Th₂CoNi intermetallic (P2₁/m)
functional: DFT (r2SCAN)
N_6d(E_F) of Th in states/(eV·Th atom): 0.55
N_5f(E_F) of Th in states/(eV·Th atom): 0.17
N_3d(E_F) of Co in states/(eV·Co atom): 0.35
N_3d(E_F) of Ni in states/(eV·Ni atom): 0.23

scandium titanium tin carbide (ScTiSnC) (P6₃mc)
functional: DFT (r2SCAN)
N_3d(E_F) of Sc in states/(eV·Sc atom): 0.37
N_3d(E_F) of Ti in states/(eV·Ti atom): 0.56
N_5s(E_F) of Sn in states/(eV·Sn atom): 0.018
N_5p(E_F) of Sn in states/(eV·Sn atom): 0.12
N_2p(E_F) of C in states/(eV·C atom): 0.032

Sc₃RuZn₈ intermetallic (P3m1)
functional: DFT (r2SCAN)
N_3d(E_F) of Sc in states/(eV·Sc atom): 0.99
N_4d(E_F) of Ru in states/(eV·Ru atom): 1.18
N_3d(E_F) of Zn in states/(eV·Zn atom): 0.014

palladium platinum selenide (Pd₂PtSe₆) (C2/m)
functional: r2SCAN+rVV10
N_4d(E_F) of Pd in states/(eV·Pd atom): 0.078
N_5d(E_F) of Pt in states/(eV·Pt atom): 0.051
N_4p(E_F) of Se in states/(eV·Se atom): 0.13

silver indium bromide (Ag₃InBr₈) (C2/m)
functional: r2SCAN+rVV10
N_4d(E_F) of Ag in states/(eV·Ag atom): 0.69
N_5s(E_F) of In in states/(eV·In atom): 0.001
N_5p(E_F) of In in states/(eV·In atom): 0.012
N_4p(E_F) of Br in states/(eV·Br atom): 0.60

K2AgGeBr6 (P21/c)
functional: r2SCAN+rVV10
N_4d(E_F) of Ag in states/(eV·Ag atom): 0.14
N_4s(E_F) of Ge in states/(eV·Ge atom): 0.43
N_4p(E_F) of Ge in states/(eV·Ge atom): 0.032
N_4p(E_F) of Br in states/(eV·Br atom): 0.18

Ba₈Sr₂Ga intermetallic (C2/m)
functional: DFT (r2SCAN)
N_5d(E_F) of Ba in states/(eV·Ba atom): 0.75
N_4d(E_F) of Sr in states/(eV·Sr atom): 0.61
N_4s(E_F) of Ga in states/(eV·Ga atom): 0.017
N_4p(E_F) of Ga in states/(eV·Ga atom): 0.50

La2Pt2Bi (P4/mbm)
functional: r2SCAN+rVV10
N_5d(E_F) of La in states/(eV·La atom): 0.54
N_4f(E_F) of La in states/(eV·La atom): 0.071
N_5d(E_F) of Pt in states/(eV·Pt atom): 0.16
N_6s(E_F) of Bi in states/(eV·Bi atom): 0.024
N_6p(E_F) of Bi in states/(eV·Bi atom): 0.55

LaScMgZn intermetallic (P4mm)
functional: DFT (r2SCAN)
N_5d(E_F) of La in states/(eV·La atom): 1.22
N_4f(E_F) of La in states/(eV·La atom): 0.13
N_3d(E_F) of Sc in states/(eV·Sc atom): 1.25
N_3d(E_F) of Zn in states/(eV·Zn atom): 0.019

TbSb2 (Cmce)
functional: r2SCAN+rVV10
N_5d(E_F) of Tb in states/(eV·Tb atom): 0.15
N_5s(E_F) of Sb in states/(eV·Sb atom): 0.023
N_5p(E_F) of Sb in states/(eV·Sb atom): 0.26

BaCa₂La intermetallic (R3m)
functional: DFT (r2SCAN)
N_5d(E_F) of Ba in states/(eV·Ba atom): 0.65
N_3d(E_F) of Ca in states/(eV·Ca atom): 0.22
N_5d(E_F) of La in states/(eV·La atom): 0.37
N_4f(E_F) of La in states/(eV·La atom): 0.024

La₃SiSb (Cmmm)
functional: r2SCAN+rVV10
N_5d(E_F) of La in states/(eV·La atom): 0.58
N_4f(E_F) of La in states/(eV·La atom): 0.044
N_3p(E_F) of Si in states/(eV·Si atom): 0.12
N_5s(E_F) of Sb in states/(eV·Sb atom): 0.004
N_5p(E_F) of Sb in states/(eV·Sb atom): 0.049

LuCuSb2 (P4/nmm)
functional: DFT (r2SCAN)
N_5d(E_F) of Lu in states/(eV·Lu atom): 0.22
N_4f(E_F) of Lu in states/(eV·Lu atom): 0.002
N_3d(E_F) of Cu in states/(eV·Cu atom): 0.091
N_5s(E_F) of Sb in states/(eV·Sb atom): 0.027
N_5p(E_F) of Sb in states/(eV·Sb atom): 0.35

Nb₄SnSiC₂ (P-6m2)
functional: DFT (r2SCAN)
N_4d(E_F) of Nb in states/(eV·Nb atom): 0.81
N_5s(E_F) of Sn in states/(eV·Sn atom): 0.075
N_5p(E_F) of Sn in states/(eV·Sn atom): 0.22
N_3p(E_F) of Si in states/(eV·Si atom): 0.23
N_2p(E_F) of C in states/(eV·C atom): 0.090

Ag₂RhGa intermetallic (P4/mmm)
functional: DFT (r2SCAN)
N_4d(E_F) of Ag in states/(eV·Ag atom): 0.024
N_4d(E_F) of Rh in states/(eV·Rh atom): 0.34
N_4s(E_F) of Ga in states/(eV·Ga atom): 0.068
N_4p(E_F) of Ga in states/(eV·Ga atom): 0.20

Y₈AsP₃Te₄ (R-3m)
functional: r2SCAN+rVV10
N_4d(E_F) of Y in states/(eV·Y atom): 0.65
N_4s(E_F) of As in states/(eV·As atom): 0.004
N_4p(E_F) of As in states/(eV·As atom): 0.077
N_3p(E_F) of P in states/(eV·P atom): 0.065
N_5s(E_F) of Te in states/(eV·Te atom): 0.005
N_5p(E_F) of Te in states/(eV·Te atom): 0.091